Q: What does GGA-PBEsol give for the (11-20) surface of PdZnAl4 (R-3m, No. 166) (8.3-Å-thick slab)?
A: The average DOS within approximately ±0.2 eV of the Fermi level is 0.442 states/eV per atom.

Q: What does r²SCAN give for the (110) surface of InGa (Pm-3m) (12.5 Å film) (remark: doubtful)?
A: The average DOS within approximately ±0.2 eV of the Fermi level is 0.489 states/eV per atom.

Q: What does r2SCAN+rVV10 give for a sheet of WTe2 (Pmn21, No. 31) (layer count 2)?
A: The average DOS within approximately ±0.2 eV of the Fermi level is 0.150 states/eV per atom.

Task: estimate the GGA-PBE result for the (100) surface of PtNiGeSi (Pmn21, No. 31) (3.5-Å-thick slab).
Answer: average DOS within approximately ±0.2 eV of the Fermi level 0.632 states/eV per atom

Task: estimate the DFT-LDA result for MnP-type NiSi.
Answer: average DOS within approximately ±0.2 eV of the Fermi level 0.287 states/eV per atom

Task: estimate the GGA-PBE result for the (001) surface of HfTi4N5 (Immm, No. 71) (15.3-Å-thick slab).
Answer: average DOS within approximately ±0.2 eV of the Fermi level 0.475 states/eV per atom

Task: estimate the GGA-PBEsol result for the (100) surface of Pd4GeSi (C2/m, No. 12) (9.9-Å-thick slab).
Answer: average DOS within approximately ±0.2 eV of the Fermi level 0.376 states/eV per atom

Task: estimate the r²SCAN result for the (110) surface of Co2PdNi2 (I4mm) (5.3 Å film).
Answer: average DOS within approximately ±0.2 eV of the Fermi level 0.927 states/eV per atom, spin polarization P close to the Fermi level -66.54 % and maximum local spin moment 2.177 μB

Task: estimate the GGA-PBEsol result for the (010) surface of In5Sn (C2/m, No. 12) (3.4-Å-thick slab).
Answer: average DOS within approximately ±0.2 eV of the Fermi level 0.585 states/eV per atom

Q: What does PBE+D3(BJ) give for a sheet of HfZrSe3Te (Pm, No. 6) (1 monolayer) (remark: doubtful)?
A: The average DOS within approximately ±0.2 eV of the Fermi level is 0.123 states/eV per atom.

Task: estimate the GGA-PBE result for Co2NiSi6 (P-3m1, No. 164).
Answer: average DOS within approximately ±0.2 eV of the Fermi level 0.240 states/eV per atom

Task: estimate the LDA (VWN) result for a (0001) film of Ir2Ni (approx. thickness: 13 Å, orientation: {111} (parent cubic basis)).
Answer: average DOS within approximately ±0.2 eV of the Fermi level 1.670 states/eV per atom and maximum local spin moment 0.000 μB

Q: What does GGA-PBE give for the (11-20) surface of InBNSb (R3m) (9.0 Å film)?
A: The average DOS within approximately ±0.2 eV of the Fermi level is 0.286 states/eV per atom.

Task: estimate the PW91 result for FeNiB (Ima2, No. 46).
Answer: average DOS within approximately ±0.2 eV of the Fermi level 0.803 states/eV per atom, spin polarization P close to the Fermi level -33.31 % and maximum local spin moment 1.729 μB

Q: What does GGA-PBEsol give for the (10-10) surface of Ta2V3Si (P63/mmc, No. 194) (8.4-Å-thick slab)?
A: The average DOS within approximately ±0.2 eV of the Fermi level is 1.056 states/eV per atom.

Task: estimate the WC result for InPb (C2/m, No. 12).
Answer: average DOS within approximately ±0.2 eV of the Fermi level 0.437 states/eV per atom and average band velocity magnitude at E_F 12.24 10⁵ m/s